Computed values

With r2SCAN+rVV10, we obtain for the (100) surface of CaCo2Si2N (I4/mmm) (7.4 Å film) a work function of 4.40 eV.
Calculations on a thin (010)-oriented layer of Ta3Al (≈10-Å-thick layer, indices in the ordered crystal's lattice basis) with HSE12 yield a work function of 4.54 eV.
With BEEF-vdW, we obtain for Y4ZnGa3(100) surface (Imm2, No. 44) (6.0 Å thick film) a work function of 3.35 eV.
Calculations on Y6C2N(010) surface (C2/m, No. 12) (5.3 Å thick film) with HSE yield a work function of 2.97 eV.
Calculations on Pd4AgO8(110) surface (C2/m, No. 12) (10.4 Å thick film) with GGA-PBEsol yield a work function of 6.46 eV.
With r²SCAN, we obtain for Ti2CoIn(100) surface (C2/m, No. 12) (12.3 Å thick film) a work function of 2.94 eV.
Calculations on Ti3B3N(001) surface (Cmcm, No. 63) (7.5 Å thick film) with r2SCAN+D3(BJ)-ATM yield a work function of 3.85 eV.
Calculations on the (110) surface of Ag4Zn5Al (P4/mmm) (7.9 Å film) with HSE yield a work function of 4.23 eV.
With r2SCAN+rVV10, we obtain for the (010) surface of CaNi2In2 (C2/m) (6.0 Å film) a work function of 3.80 eV.
Calculations on the (11-20) surface of LaCrAs2 (R-3m) (4.0 Å film) with HSEsol yield a work function of 3.85 eV.
Calculations on an ultrathin sheet of TaMo3S4Se4 (Pm, No. 6) (number of layers: 1) with r2SCAN+SOC (remark: doubtful) yield a work function of 5.56 eV.
With HSE, we obtain for MnFeAl(110) surface (I4mm, No. 107) (9.4 Å thick film) (remark: doubtful) a work function of 4.42 eV.
With MS-PBEl, we obtain for CrRh2(110) surface (I4/mmm, No. 139) (9.4 Å thick film) a work function of 4.63 eV.
Calculations on BaTiBi3(10-10) surface (P6_3/mmc, No. 194) (13.0 Å thick film) with HSE yield a work function of 3.65 eV.
With rev-vdW-DF2, we obtain for Ta5W4Ru(110) surface (P4/mmm, No. 123) (9.0 Å thick film) a work function of 5.02 eV.
Calculations on a (001) film of Ba3Ag2Sn2 (about 8 Å thick (on the ordered crystal's own axes), with In for the outermost Sn) with r²SCAN yield a work function of 2.57 eV.
With HSE, we obtain for β-W(110) surface (11.6 Å thick film) a work function of 4.73 eV. Measurements on W (Im-3m) find a work function of 5.25 eV ((110) face, clean surface before Cs exposure).
With r²SCAN, we obtain for Sr2AgGa(110) surface (P4/mmm, No. 123) (13.5 Å thick film) a work function of 2.74 eV.
Calculations on V4W3(001) surface (I4/mmm, No. 139) (10.6 Å thick film) with r²SCAN yield a work function of 4.22 eV.
With r2SCAN+D3(BJ), we obtain for Rh2CuAl(110) surface (Fm-3m, No. 225) (6.3 Å thick film) a work function of 4.94 eV.
With r²SCAN, we obtain for MgCu2In(10-10) surface (P6_3/mmc, No. 194) (11.3 Å thick film) a work function of 3.93 eV.
Calculations on the (010) surface of ZrCoSi (Pnma) (3.8 Å film) with DFT-LDA yield a work function of 4.33 eV.
With GGA-PBEsol, we obtain for SnAu(110) surface (Pm-3m, No. 221) (14.8 Å thick film) a work function of 4.39 eV.
Calculations on SrCaInN(001) surface (Cmcm, No. 63) (14.8 Å thick film) with GGA-PBEsol yield a work function of 3.15 eV.